Q: What does r2SCAN with HSE06 band edges give for a Sc self-interstitial in Sc$_{4}$In$_{2}$O$_{9}$ (P$\bar{3}$c1) (remark: further charges may be stable)?
A: The no-phonon line energy for hole trapping by the defect in charge state +2 is 3.79 eV, the d$_{FC}$ (hole capture, initial charge state +2) is 0.84 eV, the ⟨ħω⟩ (h⁺ capture, initial q = +2) is 69 meV, the lower bound on the HR factor for hole capture at charge +2 is 12.1, the ΔE$_{b}$ (classical, nonradiative hole capture, q = +2) is 2.59 eV and the PL peak position for radiative hole capture by the +2 charge state is 2.95 eV.